Simulation summary

GaInMgTe4 [No. 82] | HSEsol | calculated direct band gap: 2.13 eV | calculated density: 5.22 g cm⁻³ | decomposition energy (negative if stable): -1 meV/atom
Na2SrP4O12 [C2] | PBEsol | calculated direct band gap: 5.38 eV
BaCa2Cl6 [No. 15] | HSE06 | calculated direct band gap: 6.38 eV
MgN2Zr [No. 156] | r²SCAN | calculated direct band gap: 3.40 eV
α-TeI [P-1] | HSE06 | calculated direct band gap: 1.44 eV [measured: optical gap = 1.32 eV (α, single crystal, 300 K, allowed transition, optical absorption)]
As5CuHgSi3 [No. 1] | HSE06 | calculated direct band gap: 1.09 eV
Co2GeS6Si [No. 101] | r²SCAN | calculated direct band gap: 0.98 eV
Li4VO4F [P21] | HSE06 | calculated direct band gap: 5.88 eV